DFT results

PET-OMat-S+D3(BJ) (machine-learned potential) gives the neutral tellurium vacancy (next to 3 Bi and 3 Sb) in a sheet of BiSbTe3 (relative to the pure elements, supercell of 35 atoms) a formation energy of 2.01 eV.
DFT (PBE) gives a (11-20)-oriented Ag2GaSn surface [P-6m2, hexagonal] (6.5 Å slab) (remark: doubtful) a density of states within about 0.2 eV of the Fermi level of 0.348 states/eV per atom.
r2SCAN+rVV10 predicts that a 2D form of graphite (C) [P6_3/mmc, hexagonal] (2-layer) has a lowest optical phonon at the zone centre (negative if imaginary) of 30.60 cm⁻¹.
r2SCAN meta-GGA gives the neutral silicon vacancy (site 1 of 2) in GeSi2N4 [Cc, monoclinic] (relative to the pure elements, supercell of 28 atoms) (remark: doubtful: it includes the strain energy of another functional's geometry) a formation energy of 10.05 eV.
HSE06 hybrid DFT predicts that half-Heusler ScAuSn [F-43m, cubic] has a calculated band gap of 0.29 eV.
SCAN gives silicon on the bismuth site in a sheet of Bi2Te3 (25% Si doping) a work function of 5.02 eV.
r2SCAN meta-GGA predicts that a (001)-oriented PtGe2 surface [Pnnm, orthorhombic] (4.4 Å slab) has a calculated band gap of 0.00 eV. As measured, bulk PtGe2 (Pnnm) has a band gap of 0 eV (metallic, no gap).
rVV10 gives NiO8ICl [R3, rhombohedral] a calculated band gap of 0.97 eV.
optB88-vdW predicts that a 2D form of TaSe2 [P6_3/mmc, hexagonal] (2-layer) has a density of states within about 0.2 eV of the Fermi level of 0.829 states/eV per atom.
MACE-MPA-0 (machine-learned potential) gives ordered Mg0.2Zn0.8S [I-4, tetragonal] a lowest optical phonon at the zone centre (negative if imaginary) of 92.93 cm⁻¹.
HSE06@PBE gives a sheet of LaOBiS2 [P4/nmm] (1 layer) an electron affinity of 4.13 eV.
DFT (PBE) predicts that carbon on the nitrogen site (site 3 of 8) in ordered Si2.5Ge0.5N4 [Pm, monoclinic] (sublattice concentration 1/16) has a substitution energy of 3.09 eV.
DFT-LDA predicts that YLuCl6 [C2, monoclinic] has a hole mass (harmonic mean over directions) of 1.384 m_e.
PET-OMat-S (machine-learned potential) predicts that ordered Ta0.5Nb0.5C [C2/m, monoclinic] has a lowest optical phonon at the zone centre (negative if imaginary) of 86.82 cm⁻¹.
r2SCAN meta-GGA predicts that CdSnP2 [R3m, rhombohedral] has a density of states within about 0.4 eV of the Fermi level of 0.125 states/eV per atom.
WC gives neutral zinc on the vanadium site in VZn3 [Pm-3m, cubic] (in the vanadium-rich limit, using a cell of 32 atoms) (remark: doubtful: it includes the strain energy of another functional's geometry) a formation energy of 1.34 eV.
PBE0@PBE gives ordered InSbS1.5Te1.5 [Cm, monoclinic] a calculated smallest direct gap of 0.962 eV.
r2SCAN meta-GGA gives the neutral tellurium vacancy in wurtzite MgTe (calculated in a cell of 36 atoms) a mean outward shift of the defect site's first shell of neighbours of -0.350 Å and a largest shift of a host atom of 0.467 Å.
PET-OMat-S+D3(BJ) (machine-learned potential) gives a 2D form of ordered GaSe0.5S0.5 [Cm, monoclinic] (2-layer) a cleavage energy of 0.31 J/m2.
TPSS gives CdTeMoO6 [P-42_1m, tetragonal] (remark: doubtful) a hole mass (harmonic mean over directions) of 1.805 m_e.
SevenNet-l3i5 (machine-learned potential) gives the (0001) surface of alpha-quartz SiO2 [P3221] (5.5 Å film) a surface energy of 2.20 J/m2. Experiment gives SiO2 (quartz, P3121) a mean surface energy of 0.78 J/m² (powder).
DFT (PBEsol) predicts that neutral arsenic on the aluminum site in Ti2Pt2AlAs [Pmn2_1, orthorhombic] (calculated in a cell of 24 atoms) has a mean outward shift of the defect site's first shell of neighbours of 0.002 Å and a largest shift of a host atom of 0.087 Å.
DFT (PBE) predicts that bromine on the selenium site in ZnGeCSe [R3m, rhombohedral] (sublattice concentration 1/7) has a substitution energy of 0.37 eV.
PBE+D3(BJ) predicts that Sb6STe8 [C2/m] has a formation energy of -0.14 eV/atom.
PBEsol+D3(BJ) gives a 2D form of AsGaSe2Te [Cm, monoclinic] (layer count 1) a calculated band gap of 0.00 eV.
r2SCAN+SOC predicts that the (010) surface of WMo [Cmmm] (8.9 Å film) (remark: doubtful: it includes the strain energy of another functional's geometry) has a surface energy of 3.29 J/m2.
DFT (PBEsol) gives a (11-20)-oriented ordered Hf0.5Zr0.5N surface [P-6m2, hexagonal] (4.7 Å slab) a density of states within about 0.2 eV of the Fermi level of 0.649 states/eV per atom.
DFT (PBEsol) predicts that a (11-20)-oriented CuGaTe2 surface [R-3m, rhombohedral] (8.1 Å slab) has a work function of 4.69 eV.
DFT (PBE) gives InGaO3 [R32, rhombohedral] an elastic constant C44 of 59.96 GPa, a Poisson's ratio (Hill average) of 0.324, a longitudinal speed of sound in a polycrystal of 6.287 km/s, a transverse speed of sound in a polycrystal of 3.212 km/s and an elastic Debye temperature of 473.2 K.
revPBE+D3(BJ) gives SrCu5 [P6/mmm] (under +3% of biaxial strain in the (0001) plane) a density of states within about 0.4 eV of the Fermi level of 0.406 states/eV per atom.
DFT (PBE) gives a (010)-oriented SnGeSi surface [Cm, monoclinic] (H-capped slab of thickness 6.3 Å) an electron affinity of 3.39 eV.
DFT (PBE) gives a (001)-oriented ordered Hf0.5Zr0.5O2 surface [P2_1, monoclinic] (15.8 Å slab) a mean distance to the nearest neighbour of 2.061 Å, a distance between the film's outermost nuclei of 15.07 Å and a shortest distance between two atoms of 1.929 Å.